Task: estimate the DFT (PBE) result for monoclinic Ge$_2$Sb$_2$Se$_2$TeS$_2$ in Cm, monoclinic.
Answer: mean interatomic distance between tellurium and its 5 nearest neighbouring atoms 3.005 angstrom and mean interatomic distance between sulfur and its 5 nearest neighbouring atoms 2.903 angstrom